At the PBEsol level, SiO2 in P6222 shows an E − E(C2221) of 6.70 meV per atom.
According to SevenNet-0 (machine-learned potential), Y₃TaO₇ in Cmcm has an E − E(C2221) of 4.64 meV per atom.
At the SevenNet-0 (machine-learned potential) level, rutile SnO₂ shows an E − E(C2221) of -375.0 meV per atom.
According to SevenNet-0+D3(BJ) (machine-learned potential), β-quartz GeO₂ in P6₂22 has an E − E(C2221) of 29.01 meV per atom.